| Formula | Case | Functional | Remark | Internuclear distance of the ruthenium-hydrogen bond [Å] | Length of the shortest ruthenium–ruthenium bond [Å] | Longest Ru–Ru bond length [Å] |
|---|---|---|---|---|---|---|
| bare Ru(0001) | surface Ru atom (bonded to H and 9 Ru; level with the adsorbate-free surface's top heavy atom) beside intact adsorbed AlEt3, coverage 0.99 per nm² | r2SCAN+rVV10 | partly dissociated, with a bond stretched by over 18% | 2.04 | 2.57 | 2.73 |